## Hf5W (space group P4/mmm)
PET-OMat-S (machine-learned potential) results
incompressibility: 98 GPa

## CuGaSSe (space group #24)
Hartree-Fock results
maximum zone-centre vibrational frequency of the computational cell: 361.1 cm⁻¹

## MgOsO4 (space group #30)
DFT-r2SCAN results
atomic volume: 10.6 Å3/atom

## Fe2As2O7 (space group #12), on the lattice of Fe2P2O7
DFT-PBEsol results
magnetization M: 0.73 Bohr magnetons per atom

## ordered AlAs0.2Sb0.8 (space group #119)
DFT-r2SCAN results
hole effective mass (harmonic mean over directions): 0.215 mₑ
isotropic shear modulus μ (Hill approximation): 34.30 GPa
E_Hill: 86.21 GPa
elastic stiffness coefficient c11: 111.2 GPa
elastic stiffness coefficient c12: 23.33 GPa

## CsAgCdSe2 (space group #67)
DFT-PBEsol results
hole effective mass (harmonic mean over directions): 0.702 mₑ
isotropic shear modulus μ (Hill approximation): 8.30 GPa
E_Hill: 21.79 GPa
maximum zone-centre vibrational frequency of the computational cell: 244.3 cm⁻¹
Poisson's ratio (Voigt–Reuss–Hill average): 0.313
longitudinal wave velocity of the polycrystalline aggregate: 2.313 km s⁻¹

## TaMo2WN4 (space group #38)
DFT (LDA) results
remark: doubtful: it includes the strain energy of another functional's geometry
mixing energy relative to Mo3WN4 and Ta3WN4 in the P-6m2 structure: -4.969 meV/atom

## NbTe2Br2 (space group #2), +3% biaxial strain in the (001) plane
rVV10 results
energy relative to the unstrained structure: 13.61 meV/atom
half-trace of the in-plane stress tensor (compression negative): 2.296 GPa

## MgZn4Te3Se2 (space group #1)
DFT-HSE06 results
theoretical E_g: 2.34 eV

## K2FeGeTe4 (space group #121), -0.5% uniaxial strain along [001]
SevenNet-l3i5+D3(BJ) (machine-learned potential) results
remark: without LO-TO splitting
top zone-centre optical mode: 200 cm⁻¹

## Mg3In (space group #194), on the lattice of Ti3In
DFT-r2SCAN results
basal-plane ρ_e-ph at 300 K: 6.334 μΩ-cm
c-axis resistivity due to electron-phonon scattering at 300 K: 6.714 μΩ-cm
e-ph coupling constant: 0.299
electron mean free path at 300 K: 16.89 nm

## RbTaOBr4 (space group #5)
SevenNet-l3i5+D3(BJ) (machine-learned potential) results
incompressibility: 18 GPa

## NaAgS (space group #187)
MS0 results
theoretical E_g: 0.00 eV

## SrO2 (space group #15), -2.25% biaxial strain in the (001) plane, other dimensions held
DFT (LDA) results
theoretical lowest direct bandgap: 3.290 eV

## TlK2InCl4 (space group #10)
r²SCAN+rVV10 results
enthalpy of formation: -1.66 eV atom⁻¹

## Ca3Lu4O9 (space group R32)
MACE-MPA-0+D3(BJ) (machine-learned potential) results
lowest q = 0 optical phonon frequency ν_opt (minus sign if imaginary): -105.1 cm⁻¹